First-principles data

r2SCAN+U gives UP2O7 (space group P1) a magnetic moment of 0.2 μB/atom.
r²SCAN predicts that FeIr4CuGa2 (space group P4/mmm) has a magnetic moment of 0.6 μB/atom.
r2SCAN+rVV10 predicts that Rb3UNp2S6 (space group C2/m) has a magnetic moment of 0.9 μB/atom.
r²SCAN gives TiAu4 (space group I4/m) a magnetic moment of 0.0 μB/atom.
r2SCAN+U gives Ti3V2Sb(PO4)6 (space group R3) a magnetic moment of 0.1 μB/atom.
r2SCAN+U predicts that Tl3CaNi2F9 (space group P-3m1) has a magnetic moment of 0.0 μB/atom.
r²SCAN gives Fe11Si5 (space group Pm-3m) a magnetic moment of 1.0 μB/atom.
r²SCAN predicts that Y3CoSi2 (space group Pnma) has a magnetic moment of 0.0 μB/atom.